Calculated properties

Q: What does PBEsol ΔSCF on r2SCAN+rVV10 geometries give for a surface Si atom (bonded to Cl and 2 Si, and to C of the adsorbate; 1.8 Å below the adsorbate-free surface's top heavy atom) beside reacted MeCHO (inserted into a surface Si-Si bond) on Si(100)-(2×1) with the dangling bond of every dimer atom saturated by one Cl (θ = 0.85 nm⁻²) (remark: other products may be lower)?
A: The Si 2p3/2 BE (vs. E_vac of the adsorbate-free surface, one-point calibration to experiment) is 105.75 eV and the ΔBE(Si 2p3/2) vs. the substrate peak is 0.74 eV.